DFT results

Compound & System & Method & Remark & Result \\
\hline
Ga vacancy decorated with 2 H atoms near the Al2SiO5/GaN(0001) interface & 3.5 Å deep in GaN, interface 1, Ga-face (0001) GaN/Al2SiO5 & HSE06 & one site in one model & total spin moment in charge state 0 1 Bohr magnetons; Hirshfeld spin population of the most spin-polarized atom, N, charge state 0 0.73 Bohr magnetons \\
SiH4 on Si-terminated TaSi2(10-12) with a preadsorbed CH3O density of 7.9 × 10¹⁴ cm⁻² & slab area 1.53 × 10⁻¹⁴ cm² per cell & rev-vdW-DF2 & the surface itself rearranges; the layer rearranges into a lower form than its reference; an adsorbed state may be short-lived; it may split as it lands; the layer has a lower arrangement that the search missed; the search may have missed a lower arrangement of the layer; may include a further rebuilding of the surface & net adsorbate charge (Bader partitioning of the electron density) 0.01 e; adsorption-induced work function change 0.07 eV; highest adsorbate normal-mode frequency (harmonic approximation) 2188 cm^-1 \\